Relaxed structures from a DFT study of EtSH adsorbed on bare TaC(100)

They can include metastable forms and reference structures, such as a clean host or a free molecule. Learned potentials proposed many of the starting structures, and made any amorphous part.

A slab (C54H6STa52), relaxed in r2SCAN+rVV10 with the first 52 atoms held:
113
Lattice="11.3545 0 0 0 11.3545 0 0 0 28" pbc="T T F"
C 0 0 5
Ta 2.184 0.437 5
C 4.367 0.873 5
Ta 6.551 1.31 5
C 8.734 1.747 5
Ta 10.918 2.184 5
C 1.747 2.62 5
Ta 3.93 3.057 5
C 6.114 3.494 5
Ta 8.298 3.93 5
C 10.481 4.367 5
Ta 1.31 4.804 5
C 3.494 5.241 5
Ta 5.677 5.677 5
C 7.861 6.114 5
Ta 10.044 6.551 5
C 0.873 6.987 5
Ta 3.057 7.424 5
C 5.241 7.861 5
Ta 7.424 8.298 5
C 9.608 8.734 5
Ta 0.437 9.171 5
C 2.62 9.608 5
Ta 4.804 10.044 5
C 6.987 10.481 5
Ta 9.171 10.918 5
Ta 0 0 7.227
C 2.184 0.437 7.227
Ta 4.367 0.873 7.227
C 6.551 1.31 7.227
Ta 8.734 1.747 7.227
C 10.918 2.184 7.227
Ta 1.747 2.62 7.227
C 3.93 3.057 7.227
Ta 6.114 3.494 7.227
C 8.298 3.93 7.227
Ta 10.481 4.367 7.227
C 1.31 4.804 7.227
Ta 3.494 5.241 7.227
C 5.677 5.677 7.227
Ta 7.861 6.114 7.227
C 10.044 6.551 7.227
Ta 0.873 6.987 7.227
C 3.057 7.424 7.227
Ta 5.241 7.861 7.227
C 7.424 8.298 7.227
Ta 9.608 8.734 7.227
C 0.437 9.171 7.227
Ta 2.62 9.608 7.227
C 4.804 10.044 7.227
Ta 6.987 10.481 7.227
C 9.171 10.918 7.227
Ta 2.187 0.438 9.39
Ta 6.548 1.314 9.388
Ta 10.919 2.178 9.384
Ta 3.93 3.056 9.386
Ta 8.298 3.934 9.382
Ta 1.311 4.799 9.389
Ta 5.673 5.676 9.388
Ta 10.037 6.588 9.412
Ta 3.053 7.424 9.381
Ta 7.463 8.306 9.413
C 9.607 8.735 9.437
Ta 0.398 9.164 9.418
Ta 4.807 10.044 9.382
Ta 9.179 10.883 9.412
C 0.002 0 9.469
C 4.367 0.871 9.475
C 8.736 1.742 9.476
C 1.745 2.619 9.475
C 6.116 3.495 9.475
C 10.479 4.372 9.477
C 3.493 5.242 9.475
C 7.859 6.114 9.477
C 0.874 6.985 9.476
C 5.246 7.863 9.478
C 2.614 9.605 9.475
C 6.987 10.483 9.478
Ta 0.008 0.011 11.534
Ta 4.362 0.873 11.538
Ta 8.734 1.748 11.536
Ta 1.748 2.626 11.537
Ta 6.113 3.489 11.537
Ta 10.479 4.367 11.539
Ta 3.499 5.24 11.537
Ta 7.852 6.105 11.538
Ta 0.884 6.977 11.539
Ta 5.242 7.862 11.539
Ta 2.62 9.604 11.536
Ta 6.978 10.488 11.538
Ta 9.614 8.736 11.61
C 2.186 0.437 11.72
C 6.551 1.312 11.721
C 10.918 2.184 11.721
C 3.93 3.057 11.72
C 8.296 3.93 11.716
C 1.311 4.802 11.718
C 5.676 5.676 11.718
C 10.048 6.538 11.717
C 3.059 7.422 11.717
C 7.412 8.296 11.717
C 0.45 9.171 11.718
C 4.803 10.045 11.717
C 9.17 10.93 11.712
H 0.172 10.837 14.148
S 9.651 8.609 14.29
H 8.983 10.913 14.374
H 8.348 8.323 14.478
C 9.608 10.292 15.016
C 11.015 10.845 15.119
H 10.985 0.524 15.469
H 0.276 10.258 15.802
H 9.15 10.199 16.001

A slab (C54H6STa52), relaxed in r2SCAN+rVV10 with the first 52 atoms held:
113
Lattice="11.3545 0 0 0 11.3545 0 0 0 28" pbc="T T F"
C 0 0 5
Ta 2.184 0.437 5
C 4.367 0.873 5
Ta 6.551 1.31 5
C 8.734 1.747 5
Ta 10.918 2.184 5
C 1.747 2.62 5
Ta 3.93 3.057 5
C 6.114 3.494 5
Ta 8.298 3.93 5
C 10.481 4.367 5
Ta 1.31 4.804 5
C 3.494 5.241 5
Ta 5.677 5.677 5
C 7.861 6.114 5
Ta 10.044 6.551 5
C 0.873 6.987 5
Ta 3.057 7.424 5
C 5.241 7.861 5
Ta 7.424 8.298 5
C 9.608 8.734 5
Ta 0.437 9.171 5
C 2.62 9.608 5
Ta 4.804 10.044 5
C 6.987 10.481 5
Ta 9.171 10.918 5
Ta 0 0 7.227
C 2.184 0.437 7.227
Ta 4.367 0.873 7.227
C 6.551 1.31 7.227
Ta 8.734 1.747 7.227
C 10.918 2.184 7.227
Ta 1.747 2.62 7.227
C 3.93 3.057 7.227
Ta 6.114 3.494 7.227
C 8.298 3.93 7.227
Ta 10.481 4.367 7.227
C 1.31 4.804 7.227
Ta 3.494 5.241 7.227
C 5.677 5.677 7.227
Ta 7.861 6.114 7.227
C 10.044 6.551 7.227
Ta 0.873 6.987 7.227
C 3.057 7.424 7.227
Ta 5.241 7.861 7.227
C 7.424 8.298 7.227
Ta 9.608 8.734 7.227
C 0.437 9.171 7.227
Ta 2.62 9.608 7.227
C 4.804 10.044 7.227
Ta 6.987 10.481 7.227
C 9.171 10.918 7.227
Ta 2.188 0.439 9.388
Ta 6.549 1.316 9.388
Ta 10.917 2.18 9.382
Ta 3.93 3.057 9.386
Ta 8.298 3.936 9.383
Ta 1.312 4.8 9.388
Ta 5.675 5.675 9.39
Ta 10.035 6.589 9.418
Ta 3.053 7.424 9.382
Ta 7.459 8.306 9.412
C 9.607 8.735 9.437
Ta 0.4 9.162 9.412
Ta 4.807 10.045 9.381
Ta 9.18 10.879 9.413
C 0.003 -0.001 9.477
C 4.368 0.872 9.475
C 8.736 1.741 9.478
C 1.745 2.62 9.475
C 6.116 3.494 9.475
C 10.479 4.373 9.475
C 3.493 5.243 9.476
C 7.858 6.115 9.469
C 0.873 6.984 9.476
C 5.246 7.863 9.476
C 2.615 9.606 9.476
C 6.988 10.485 9.477
Ta 0.008 0.01 11.538
Ta 4.362 0.873 11.537
Ta 8.737 1.747 11.54
Ta 1.747 2.625 11.537
Ta 6.114 3.488 11.537
Ta 10.481 4.368 11.536
Ta 3.5 5.24 11.538
Ta 7.851 6.105 11.534
Ta 0.885 6.978 11.539
Ta 5.239 7.864 11.536
Ta 2.619 9.606 11.538
Ta 6.98 10.491 11.538
Ta 9.609 8.728 11.61
C 2.185 0.437 11.717
C 6.55 1.312 11.717
C 10.92 2.184 11.718
C 3.931 3.057 11.72
C 8.297 3.929 11.719
C 1.312 4.802 11.717
C 5.676 5.678 11.721
C 10.049 6.538 11.718
C 3.058 7.423 11.717
C 7.413 8.294 11.712
C 0.45 9.173 11.717
C 4.803 10.046 11.72
C 9.168 10.93 11.717
H 8.415 6.152 14.149
S 9.74 8.747 14.29
H 7.357 8.464 14.376
H 9.493 10.059 14.476
C 8.173 8.13 15.018
C 8.213 6.619 15.121
H 7.253 6.245 15.477
H 8.998 6.282 15.801
H 8.082 8.589 16.002

A slab (C54H6STa52), relaxed in r2SCAN+rVV10 with the first 52 atoms held:
113
Lattice="11.3545 0 0 0 11.3545 0 0 0 28" pbc="T T F"
C 0 0 5
Ta 2.184 0.437 5
C 4.367 0.873 5
Ta 6.551 1.31 5
C 8.734 1.747 5
Ta 10.918 2.184 5
C 1.747 2.62 5
Ta 3.93 3.057 5
C 6.114 3.494 5
Ta 8.298 3.93 5
C 10.481 4.367 5
Ta 1.31 4.804 5
C 3.494 5.241 5
Ta 5.677 5.677 5
C 7.861 6.114 5
Ta 10.044 6.551 5
C 0.873 6.987 5
Ta 3.057 7.424 5
C 5.241 7.861 5
Ta 7.424 8.298 5
C 9.608 8.734 5
Ta 0.437 9.171 5
C 2.62 9.608 5
Ta 4.804 10.044 5
C 6.987 10.481 5
Ta 9.171 10.918 5
Ta 0 0 7.227
C 2.184 0.437 7.227
Ta 4.367 0.873 7.227
C 6.551 1.31 7.227
Ta 8.734 1.747 7.227
C 10.918 2.184 7.227
Ta 1.747 2.62 7.227
C 3.93 3.057 7.227
Ta 6.114 3.494 7.227
C 8.298 3.93 7.227
Ta 10.481 4.367 7.227
C 1.31 4.804 7.227
Ta 3.494 5.241 7.227
C 5.677 5.677 7.227
Ta 7.861 6.114 7.227
C 10.044 6.551 7.227
Ta 0.873 6.987 7.227
C 3.057 7.424 7.227
Ta 5.241 7.861 7.227
C 7.424 8.298 7.227
Ta 9.608 8.734 7.227
C 0.437 9.171 7.227
Ta 2.62 9.608 7.227
C 4.804 10.044 7.227
Ta 6.987 10.481 7.227
C 9.171 10.918 7.227
C -0.001 -0.001 9.437
Ta 2.145 0.428 9.417
Ta 6.554 1.311 9.381
Ta 10.927 2.146 9.411
Ta 3.935 3.058 9.389
Ta 8.295 3.935 9.388
Ta 1.31 4.799 9.382
Ta 5.677 5.677 9.386
Ta 10.044 6.557 9.384
Ta 3.059 7.42 9.387
Ta 7.421 8.296 9.389
Ta 0.426 9.209 9.412
Ta 4.802 10.045 9.381
Ta 9.207 10.926 9.417
C 4.361 0.871 9.477
C 8.735 1.75 9.478
C 1.75 2.62 9.476
C 6.114 3.492 9.476
C 10.483 4.362 9.476
C 3.492 5.24 9.475
C 7.863 6.115 9.475
C 0.872 6.993 9.475
C 5.24 7.863 9.476
C 9.604 8.735 9.469
C 2.62 9.604 9.478
C 6.993 10.484 9.476
Ta 4.364 0.871 11.539
Ta 8.725 1.758 11.539
Ta 1.754 2.631 11.538
Ta 6.109 3.493 11.538
Ta 10.483 4.368 11.538
Ta 3.494 5.245 11.537
Ta 7.861 6.109 11.537
Ta 0.874 6.987 11.536
Ta 5.247 7.861 11.538
Ta 9.599 8.727 11.534
Ta 2.631 9.596 11.538
Ta 6.987 10.485 11.537
Ta -0.001 -0.001 11.61
C 2.195 0.438 11.728
C 6.549 1.312 11.721
C 10.914 2.198 11.705
C 3.932 3.058 11.716
C 8.297 3.933 11.718
C 1.312 4.804 11.717
C 5.678 5.677 11.72
C 10.044 6.551 11.719
C 3.058 7.422 11.718
C 7.423 8.298 11.72
C 0.442 9.159 11.711
C 4.805 10.043 11.717
C 9.159 10.915 11.72
H 10.186 8.861 14.101
S 0.095 0.196 14.274
H 9.142 11.162 14.464
H 0.974 10.582 14.605
C 10.007 9.282 15.097
C 9.978 10.794 15.063
H 9.055 8.893 15.464
H 10.805 8.911 15.743
H 9.902 11.215 16.066

A slab (C54H6STa52), relaxed in rev-vdW-DF2 with the first 52 atoms held:
113
Lattice="11.3795 0 0 0 11.3795 0 0 0 28.0616" pbc="T T F"
C 0 0 5.011
Ta 2.189 0.438 5.011
C 4.377 0.875 5.011
Ta 6.565 1.313 5.011
C 8.753 1.751 5.011
Ta 10.942 2.189 5.011
C 1.751 2.626 5.011
Ta 3.939 3.064 5.011
C 6.128 3.502 5.011
Ta 8.316 3.939 5.011
C 10.504 4.377 5.011
Ta 1.313 4.815 5.011
C 3.502 5.253 5.011
Ta 5.69 5.69 5.011
C 7.878 6.128 5.011
Ta 10.066 6.565 5.011
C 0.875 7.002 5.011
Ta 3.064 7.44 5.011
C 5.253 7.878 5.011
Ta 7.44 8.316 5.011
C 9.629 8.753 5.011
Ta 0.438 9.191 5.011
C 2.626 9.629 5.011
Ta 4.815 10.066 5.011
C 7.002 10.504 5.011
Ta 9.191 10.942 5.011
Ta 0 0 7.243
C 2.189 0.438 7.243
Ta 4.377 0.875 7.243
C 6.565 1.313 7.243
Ta 8.753 1.751 7.243
C 10.942 2.189 7.243
Ta 1.751 2.626 7.243
C 3.939 3.064 7.243
Ta 6.128 3.502 7.243
C 8.316 3.939 7.243
Ta 10.504 4.377 7.243
C 1.313 4.815 7.243
Ta 3.502 5.253 7.243
C 5.69 5.69 7.243
Ta 7.878 6.128 7.243
C 10.066 6.565 7.243
Ta 0.875 7.002 7.243
C 3.064 7.44 7.243
Ta 5.253 7.878 7.243
C 7.44 8.316 7.243
Ta 9.629 8.753 7.243
C 0.438 9.191 7.243
Ta 2.626 9.629 7.243
C 4.815 10.066 7.243
Ta 7.002 10.504 7.243
C 9.191 10.942 7.243
Ta 2.192 0.439 9.414
Ta 6.563 1.317 9.412
Ta 10.943 2.185 9.408
Ta 3.939 3.063 9.41
Ta 8.316 3.941 9.407
Ta 1.314 4.81 9.412
Ta 5.686 5.689 9.412
Ta 10.059 6.598 9.433
Ta 3.061 7.44 9.406
Ta 7.474 8.323 9.434
Ta 0.404 9.184 9.437
Ta 4.816 10.066 9.407
Ta 9.198 10.912 9.432
C 0.002 0 9.49
C 4.377 0.873 9.496
C 8.755 1.746 9.496
C 1.749 2.625 9.496
C 6.129 3.502 9.495
C 10.502 4.382 9.498
C 3.501 5.253 9.496
C 7.877 6.128 9.498
C 0.875 7.001 9.497
C 5.258 7.88 9.498
C 9.628 8.754 9.458
C 2.62 9.626 9.496
C 7.003 10.506 9.498
Ta 0.008 0.01 11.562
Ta 4.373 0.875 11.568
Ta 8.753 1.752 11.566
Ta 1.752 2.631 11.567
Ta 6.127 3.497 11.567
Ta 10.502 4.376 11.569
Ta 3.506 5.252 11.567
Ta 7.87 6.118 11.567
Ta 0.885 6.993 11.568
Ta 5.253 7.879 11.569
Ta 9.634 8.756 11.633
Ta 2.627 9.626 11.566
Ta 6.993 10.511 11.567
C 2.19 0.438 11.743
C 6.565 1.314 11.743
C 10.943 2.189 11.744
C 3.939 3.063 11.743
C 8.315 3.938 11.74
C 1.314 4.813 11.741
C 5.689 5.689 11.742
C 10.07 6.553 11.74
C 3.066 7.439 11.741
C 7.429 8.315 11.74
C 0.45 9.191 11.743
C 4.813 10.067 11.741
C 9.19 10.952 11.738
H 0.177 10.865 14.218
S 9.665 8.603 14.316
H 9.01 10.928 14.424
H 8.345 8.33 14.494
C 9.629 10.288 15.068
C 11.043 10.828 15.196
H 11.018 0.473 15.597
H 0.28 10.204 15.859
H 9.153 10.181 16.052

A slab (C54H6STa52), relaxed in vdW-DF2 with the first 52 atoms held:
113
Lattice="11.6168 0 0 0 11.6168 0 0 0 28.6468" pbc="T T F"
C 0 0 5.116
Ta 2.235 0.447 5.116
C 4.468 0.893 5.116
Ta 6.702 1.34 5.116
C 8.936 1.787 5.116
Ta 11.17 2.235 5.116
C 1.787 2.68 5.116
Ta 4.021 3.128 5.116
C 6.255 3.575 5.116
Ta 8.49 4.021 5.116
C 10.723 4.468 5.116
Ta 1.34 4.915 5.116
C 3.575 5.362 5.116
Ta 5.808 5.808 5.116
C 8.043 6.255 5.116
Ta 10.276 6.702 5.116
C 0.893 7.148 5.116
Ta 3.128 7.596 5.116
C 5.362 8.043 5.116
Ta 7.596 8.49 5.116
C 9.83 8.936 5.116
Ta 0.447 9.383 5.116
C 2.68 9.83 5.116
Ta 4.915 10.276 5.116
C 7.148 10.723 5.116
Ta 9.383 11.17 5.116
Ta 0 0 7.394
C 2.235 0.447 7.394
Ta 4.468 0.893 7.394
C 6.702 1.34 7.394
Ta 8.936 1.787 7.394
C 11.17 2.235 7.394
Ta 1.787 2.68 7.394
C 4.021 3.128 7.394
Ta 6.255 3.575 7.394
C 8.49 4.021 7.394
Ta 10.723 4.468 7.394
C 1.34 4.915 7.394
Ta 3.575 5.362 7.394
C 5.808 5.808 7.394
Ta 8.043 6.255 7.394
C 10.276 6.702 7.394
Ta 0.893 7.148 7.394
C 3.128 7.596 7.394
Ta 5.362 8.043 7.394
C 7.596 8.49 7.394
Ta 9.83 8.936 7.394
C 0.447 9.383 7.394
Ta 2.68 9.83 7.394
C 4.915 10.276 7.394
Ta 7.148 10.723 7.394
C 9.383 11.17 7.394
Ta 2.242 0.45 9.597
Ta 6.698 1.346 9.596
Ta 11.169 2.233 9.59
Ta 4.021 3.127 9.594
Ta 8.491 4.022 9.589
Ta 1.342 4.908 9.597
Ta 5.802 5.807 9.597
Ta 10.266 6.744 9.622
Ta 3.126 7.597 9.589
Ta 7.638 8.499 9.624
Ta 0.404 9.372 9.625
Ta 4.915 10.275 9.59
Ta 9.391 11.13 9.622
C 0.004 0.002 9.71
C 4.469 0.891 9.716
C 8.938 1.781 9.714
C 1.785 2.68 9.716
C 6.257 3.575 9.715
C 10.721 4.474 9.716
C 3.574 5.363 9.716
C 8.039 6.254 9.717
C 0.895 7.145 9.716
C 5.368 8.045 9.716
C 9.829 8.937 9.672
C 2.674 9.827 9.714
C 7.147 10.727 9.717
Ta 0.014 0.017 11.806
Ta 4.46 0.893 11.816
Ta 8.938 1.787 11.812
Ta 1.788 2.691 11.815
Ta 6.255 3.566 11.815
Ta 10.719 4.469 11.815
Ta 3.584 5.362 11.815
Ta 8.029 6.241 11.813
Ta 0.908 7.134 11.814
Ta 5.363 8.046 11.816
Ta 2.679 9.824 11.812
Ta 7.134 10.734 11.814
Ta 9.836 8.94 11.883
C 2.235 0.447 11.985
C 6.702 1.342 11.986
C 11.171 2.234 11.988
C 4.021 3.127 11.989
C 8.488 4.02 11.985
C 1.341 4.913 11.984
C 5.807 5.808 11.985
C 10.28 6.69 11.98
C 3.129 7.594 11.985
C 7.584 8.487 11.98
C 0.458 9.385 11.984
C 4.914 10.278 11.986
C 9.381 11.181 11.982
S 9.868 8.769 14.692
H 0.143 11.095 14.739
H 9.213 11.114 14.829
H 8.561 8.469 14.869
C 9.8 10.47 15.482
C 11.217 11.016 15.686
H 11.163 0.4 16.12
H 9.286 10.344 16.434
H 0.184 10.378 16.352
